According to HSE06 ΔSCF on r2SCAN+rVV10 geometries, a surface O atom (bonded to 3 Hf, and to Ti of the adsorbate; 1.5 Å below the adsorbate-free surface's top heavy atom) beside the adsorbed product of the step O-H* + Ti(OiPr)4 → O-Ti(OiPr)3* + iPrOH on hydroxylated monoclinic HfO2(-111), with 2.3 terminal OH, 2.3 bridging OH and 2.3 H2O per nm² (coverage 0.76 per nm²) (remark: its lab check passed, but had no case like this; the product may have lower forms) has a binding energy Eb of the oxygen 1s level with respect to the vacuum level of the surface without adsorbates (calibrated to one measured line) of 534.77 eV and an O 1s binding energy shift relative to the substrate peak of 0.04 eV.